At the HSE06-D3(BJ)//r2SCAN+rVV10 level, the reaction [C4H12NSi]* + Ru(chd)(CO)3 → [C4H12NSi]Ru(chd)(CO)2* + CO (Ru(chd)(CO)3 = tricarbonyl(1,3-cyclohexadiene)ruthenium) at a full inhibitor layer of bis(dimethylamino)dimethylsilane (bound by SiMe2(NMe2)2 + H* → SiC4H12N* + C2H7N; 0.7 per nm²) on methylated amorphous SiO2 (a model of SiOCH), with 2.8 Si-CH3 and 1.4 OH per nm² (1.45 nm² cell) (remark: not checked against measurements; an unconfirmed saddle; one patch of a glass that a learned potential made; the slab may have a lower form) shows an apparent activation energy relative to the separated reactants of 1.27 eV and a ΔE‡ (from the adsorbed state) of 1.97 eV. According to optB88-vdW//r2SCAN+rVV10, the reaction [C2H3O2]* + MoO2Cl2 → Cl* + [C2H3O2]MoO2Cl* at a full inhibitor layer of acetic acid (bound by AcOH → C2H3O2* + ½ H2; 7.4 per nm²) on clean tungsten (110) surface (simulation cell cross-section 1.48 nm²) (remark: not checked against measurements; an unconfirmed saddle) has an apparent activation energy relative to the separated reactants of 1.28 eV. At the rev-vdW-DF2//r2SCAN+rVV10 level, the reaction O-H* + Hf(NMe2)4 → O-Hf(NMe2)3* + HNMe2 (Hf(NMe2)4 = tetrakis(dimethylamido)hafnium) at a full inhibitor layer of acetic acid (bound by AcOH + OH* → C2H3O2* + H2O; 5.4 per nm²), less one molecule per cell, on amorphous Al2O3 film surface with an areal OH density of 7.2/nm² (simulation cell cross-section 1.11 nm²) (remark: not checked against measurements; from a constrained structure, not a true saddle; one patch of a glass that a learned potential made; the reference layer relaxed to a lower form; the slab has a lower form) shows an apparent activation energy relative to the separated reactants of 1.61 eV and a ΔE‡ (from the adsorbed state) of 2.49 eV. At the r2SCAN+rVV10 level, the reaction HfCp(NMe2)3 → C11H22HfN3* + H* (by C-H scission; HfCp(NMe2)3 = (cyclopentadienyl)tris(dimethylamido)hafnium) at a full inhibitor layer of hexanethiol (bound by HexSH → C6H13S* + ½ H2; 5.7 per nm²), less one molecule per cell, on clean ruthenium (0001) surface (simulation cell cross-section 1.57 nm²) (remark: not checked against measurements; from a constrained structure, not a true saddle) shows an apparent activation energy relative to the separated reactants of 4.10 eV, a ΔE‡ (from the adsorbed state) of 4.82 eV and a transition-state energy difference between the inhibited and uninhibited surfaces (inhibited − uninhibited, each at its best site) of 7.15 eV. According to r2SCAN+rVV10, the reaction N-H* + MoO2Cl2 → N-MoO2Cl* + HCl at a full inhibitor layer of hexafluoroacetylacetone (enol) (bound by Hhfac + NH2* → C5HO2F6* + NH3; 1.7 per nm²), less one molecule per cell, on amorphous Si3N4 with 4.3 NH2 and 4.3 NH per nm² (1.16 nm² cell) (remark: not checked against measurements; from a constrained structure, not a true saddle; its edge-sharing tetrahedra may be unusually reactive; one patch of a glass that a learned potential made; the slab has a lower form) has an apparent activation energy relative to the separated reactants of -0.07 eV and a ΔE‡ (from the adsorbed state) of 1.13 eV. According to optB88-vdW//r2SCAN+rVV10, the reaction [C5HF6O2]* + HfCp(NMe2)3 → NMe2* + [C5HF6O2]Hf(C5H5)(NMe2)2* (HfCp(NMe2)3 = (cyclopentadienyl)tris(dimethylamido)hafnium) at a full inhibitor layer of hexafluoroacetylacetone (enol) (bound by Hhfac → C5HO2F6* + ½ H2; 2.7 per nm²) on bare Cu(111) (1.48 nm² cell) (remark: not checked against measurements; from a constrained structure, not a true saddle) has an apparent activation energy relative to the separated reactants of 1.20 eV and a ΔE‡ (from the adsorbed state) of 2.05 eV.